{"compound": "LaBiIn2O6", "space_group": "R32, rhombohedral", "method": "DFT (r2SCAN)", "volume [Å³/atom]": 14}
{"compound": "gamma-molybdenum monocarbide", "space_group": "P-6m2, hexagonal", "system": "uniaxial [0001] strain of +0.5%", "method": "MACE-MPA-0 (machine-learned potential)", "volume [Å³/atom]": 10}
{"compound": "YCu2InO4", "space_group": "C2/m, monoclinic", "method": "DFT (PBEsol)", "volume [Å³/atom]": 14}
{"compound": "In3AlSb3As", "space_group": "Pmmm, orthorhombic", "system": "uniaxial [100] strain of -0.8%", "method": "DFT (PBE)", "volume [Å³/atom]": 26}